Q: What does LDA give for a 2D slab of ferric bromide in R-3 (layer count 2)?
A: The largest atomic spin magnetic moment is 3.655 μB.

Task: estimate the PBE+D3(BJ) result for a sheet of Ga2SeS in P-3m1 (4 layers).
Answer: VBM depth below vacuum 5.58 eV

Q: What does PBEsol+U give for Ti substituting for V in CoV2O6 in C2/m (1 in 6)?
A: The net spin magnetization integrated over the cell is 10 μB and the largest atomic spin magnetic moment is 3.030 μB.

Q: What does r2SCAN give for a neutral vacancy on the C sublattice (VC) (site 2 of 3) in SnSi4C3Ge2 in P3m1 (30-site supercell)?
A: The mean radial displacement of the defect's first coordination shell (positive outward) is -0.204 angstrom and the maximum change in position of a host atom is 1.306 angstrom.